Simulation summary

Calculations on a near-interface O vacancy in polar-face SiO2/4H-SiC interface model 3 (1.1 Å into the amorphous SiO2 from interface 1, the Si face, (0001), of 4H-SiC against SiO2, at a site bonded to 2 Si) with HSE (remark: one site in one model; shallow levels aren't counted) yield a trap charge state in equilibrium with EF at Ev of 4H-SiC of 2 e and a most stable charge state when EF lies at the CBM of 4H-SiC of 0.00 e.